First-principles data

rhombohedral Mn2 Ni1 O6 Ti1 in R3, #146 by r²SCAN -> shear modulus (Hill average) 86.41 GPa, Young's modulus (Hill average) 225.7 GPa, elastic constant C11 332.0 GPa, elastic constant C12 143.9 GPa, elastic constant C13 127.6 GPa, elastic constant C33 287.2 GPa
tetragonal As1 Br2 Cl1 Pb3 in P4/mmm, #123 by LDA (remark: doubtful: differences from other cells or methods may come from unequal k-meshes, smearings or other settings) -> shear modulus (Hill average) 20.45 GPa, Young's modulus (Hill average) 53.25 GPa, elastic constant C11 116.9 GPa, elastic constant C12 10.69 GPa, elastic constant C13 7.85 GPa, elastic constant C33 117.2 GPa
cubic Pt1 W3 in Pm-3n, #223, on the lattice of Nb3Pt by MACE-MPA-0 (machine-learned potential) -> shear modulus (Hill average) 40.84 GPa, Young's modulus (Hill average) 111.8 GPa, elastic constant C11 263.5 GPa, elastic constant C12 80.61 GPa, elastic constant C44 22.16 GPa, Poisson's ratio (Hill average) 0.368
hexagonal Al1 C2 Nb2 Ti1 in P6_3/mmc, #194, on the lattice of TiMo2AlC2 by MACE-MPA-0 (machine-learned potential) -> shear modulus (Hill average) 156.2 GPa, Young's modulus (Hill average) 402.4 GPa, elastic constant C11 520.4 GPa, elastic constant C12 244.9 GPa, elastic constant C13 215.0 GPa, elastic constant C33 469.1 GPa